First-principles data

We ran r2SCAN0 on hafnium(IV) oxide (space group Pbcn) and found that its computed band gap is 7.55 eV. Measurements on HfO2 (monoclinic, P21/c) find a band gap of 5.7 eV.